Computed values

When a Cl atom (bonded to Si of the surface) of reacted ClF3 (split into Cl (on Si) and 3 × F (on Si)) on (110) face of silicon whose topmost atoms each carry a single hydrogen atom (at a coverage of 0.80/nm²) is calculated with HSE06 ΔSCF on r2SCAN+rVV10 geometries (remark: other products may be lower), the core-level Cl 2p3/2 binding energy (from the vacuum level of the adsorbate-free surface, calibrated to one measured line) is 203.67 eV.

We ran rev-vdW-DF2 on an ordered monolayer of the amine C6H7N (R-NH2 → RNH2*, R = phenyl) on bare Pd(111) surface (2-molecule cell, 3.81 molecules/nm²) (remark: this kind of calculation missed its lab check; r2SCAN+rVV10's magnetism here may be an artefact) and found that its monolayer thickness (from the uncoated surface's top atom to the molecules', not counting H) is 5.0 Å.

We ran DFT (r2SCAN) on Mo on the Al site in sapphire (Al2O3) (spin magnetic moments of 0 and 1 μB in charge states -3 and -4, respectively, metastable in charge state -3) (remark: a lower electronic state was found; an unsure charge correction; such values missed their lab check) and found that its relaxation energy (charge -3, from the geometry of charge -4) is 1.05 eV, its Huang Rhys factor (charge -3, from the geometry of charge -4) is 14, its effective phonon energy (charge -3, along the -3/-4 configuration coordinate) is 64 meV, its relaxation energy (charge -4, from the geometry of charge -3) is 1.05 eV, its Huang Rhys factor (charge -4, from the geometry of charge -3) is 14 and its effective phonon energy (charge -4, along the -3/-4 configuration coordinate) is 64 meV.

We ran DFT (r2SCAN) on an O atom (bonded to 3 Ga; 3.02 Å from the defect) at an O vacancy (charge +2; the missing O was bonded to 1 In, 1 Ga and 2 Zn; nearest metals Ga at 1.9 Å, Zn at 2.3 Å, Zn at 2.3 Å, In at 2.8 Å and Zn at 3.4 Å) in a-InGaZnO (In:Ga:Zn = 1:3:2) (remark: not checked against measurements; a learned potential made the glass; without the cell's charged background, about 0.2 eV higher per unit of positive charge; with the core hole its sign may differ) and found that its initial-state O 1s binding-energy shift (relative to its element's mean in the defect-free film) is 0.76 eV and its initial-state O 1s binding-energy shift (relative to the same atom without the defect) is -0.27 eV.

When an O atom (bonded to 1 In, 1 Ga and 1 Zn; 3.95 Å from the defect) at an O vacancy (charge +2; the missing O was bonded to 1 In, 1 Ga and 1 Zn; nearest metals Zn at 1.9 Å, In at 2.2 Å, Zn at 2.5 Å, Ga at 3.1 Å and Zn at 3.4 Å) in a-InGaZnO4 model prepared by cooling at 270 K/ps is calculated with DFT (r2SCAN) (remark: not checked against measurements; a learned potential made the glass; includes a lasting rearrangement of the glass; without the cell's charged background, about 0.2 eV higher per unit of positive charge; with the core hole its sign may differ), the initial-state O 1s binding-energy shift (relative to its element's mean in the defect-free film) is 0.31 eV and the initial-state O 1s binding-energy shift (relative to the same atom without the defect) is -0.21 eV.

We ran DD-PBE0 on HSE06 geometries on a B–Sc defect pair (B_{Si}–Sc_{Si}) in 4H-SiC (4H polytype, charge -1, spin 1/2, on the hexagonal site of Si and the quasi-cubic site of Si, about Cs symmetry, nucleus: C with 1 B at 1.69 Å, 2 Si at 1.88 Å and 1 Sc at 2.15 Å, with the most spin) and found that its isotropic ¹³C hyperfine coupling a is 67.3 MHz, its axial ¹³C hyperfine coupling b (A∥ = a + 2b) is 54.7 MHz and its net spin on the atom (in its Voronoi cell) is 0.571 electrons.

When adsorbed Al(C2H5)3 on Al3Sc(111) (mixed Al/Sc termination, C2H5 precoverage 5.2 nm⁻²) (simulation cell of 1.16 nm² in the surface plane) is calculated with rev-vdW-DF2, the longest Al-C bond length within the adsorbate is 1.99 Å and the C-C bond length within the adsorbate is 1.54 Å.

We ran RPBE on r2SCAN geometries on Be-for-W substitution in amorphous W36Si14N50 (mean value over the sites sampled) (remark: not checked against measurements; a learned potential made the glass; some hops differ from the host atom's; sites were chosen for an easy hop of the host's atom) and found that its binding energy to a neighbouring W vacancy (positive if they attract) is 0.40 eV.

When Pt(CH2CHCH2)2 + SiH4 → PtH(CH2CHCH2)2(SiH3) (gas phase, oxidative addition) is calculated with transition-state theory with Eckart tunneling on CCSD(T)//ωB97X-D3(BJ) (remark: the same calculation in ωB97M-V missed its lab check on rates; may be far slower at low pressure; its basis overbinds saddles with such heavy atoms, so the barrier is probably too low), the log10 of the rate constant in cm³ molecule⁻¹ s⁻¹ (100 °C, high-pressure limit) is -18.2, the log10 of the rate constant in cm³ molecule⁻¹ s⁻¹ (200 °C, high-pressure limit) is -17.1, the log10 of the rate constant in cm³ molecule⁻¹ s⁻¹ (300 °C, high-pressure limit) is -16.3 and the log10 of the rate constant in cm³ molecule⁻¹ s⁻¹ (400 °C, high-pressure limit) is -15.7.

We ran PBE0-D3(BJ) on r2SCAN+rVV10 geometries on the reaction Si-H + HBr → Si-Br + H2 of one molecule with one Si-H bond in amorphous silicon nitride with excess silicon and 13 at.% incorporated H (SiN:H, simulated as Si52N56H16) (typical Si–H bond (1.48 Å), Si coordinated by 1 H + 2 N + 1 Si, leaving H bonded to 1 Si) (remark: barely checked against measurements; the glass is a bond-switching model; probably about 0.2 eV too low, to judge by coupled cluster on molecules; the highest of 3 saddles; a higher saddle may lie on the way) and found that its transition-state energy (relative to the free gas and the empty glass) is 1.41 eV.

We ran DFT (r2SCAN) on C on O's site next to Ga on Hf's site in HfZrO4 [Pc] (polar orthorhombic phase, Hf and Zr in alternate (001) planes, charge -3, on the O site with 2 Hf at 2.12 to 2.24 Å and 2 Zr at 2.15 to 2.26 Å, atom: Ga with 1 C at 1.94 Å and 4 O at 1.94 to 2.44 Å, part of the defect) and found that its Bader charge of Ga (ground state) is 1.70 e.

When the reaction Si-O + HCl → Si-Cl + H-O of one molecule with one Si-O bond in densified amorphous SiO2 (at one 1.62 Å bond picked as typical, with the attacked Si bonded to 4 O, and the leaving O to 2 Si at an angle of 139° to the bond) is calculated with r2SCAN on r2SCAN+rVV10 geometries (remark: barely checked against measurements; the glass is a bond-switching model; probably about 0.2 eV too low, to judge by coupled cluster on molecules; the attacked bond doesn't fully break), the transition-state energy (relative to the free gas and the empty glass) is 2.52 eV and the activation barrier (from the molecule's lowest state beside the bond) is 1.47 eV.

When Sn_B at the (111) CTB in BP [F-43m, no. 216] (ortho-twin, in the +1 charge state) is calculated with HSE06 on r2SCAN geometries (VASP) (remark: not checked against measurements; uncertain by about 0.005 eV from the potential step across the fault), the segregation energy (on the site nearest the fault plane, negative if bound, from the side of the polar fault on which the guest's energy is lower) is -0.140 eV.

When the reaction OH* + EtOH → OEt* + H2O (surface group's replacement) on hydroxylated wurtzite ZnO(0001), with 5.6 bridging OH per nm² (1.08 nm² cell) is calculated with r2SCAN+rVV10 (remark: the polar slab has an unscreened field; the saddle covers only a later part of the step), the Zn-O distance at the transition state (a bond that the reaction forms) is 2.07 Å, the H-O distance at the transition state (a bond that the reaction forms, shorter of two) is 0.96 Å, the H-O distance at the transition state (a bond that the reaction forms, longer of two) is 1.04 Å, the O-H distance at the transition state (a bond that the reaction breaks, shorter of two) is 1.51 Å, the O-H distance at the transition state (a bond that the reaction breaks, longer of two) is 2.30 Å and the Zn-O distance at the transition state (a bond that the reaction breaks, shortest of 3) is 2.00 Å.

We ran optB86b-vdW on r2SCAN geometries on Bi on the Mo site in Mo3Si [Pm-3n, no. 223] (rich limits from the elemental reference phases or the onset of spontaneous vacancy formation, neglecting secondary compound phases) (remark: not checked against measurements) and found that its solution energy (Mo-rich, Bi from bulk Bi) is 4.96 eV and its solution energy (Si-rich, Bi from bulk Bi) is 4.55 eV.

We ran r2SCAN on HSE06 geometries on a substitutional Au impurity in cubic diamond (C) (charge state +1, S = 1, approximately C_3v symmetry) and found that its net spin on all the Au atoms is 0.37 electrons and its net spin on all the C atoms is 1.63 electrons.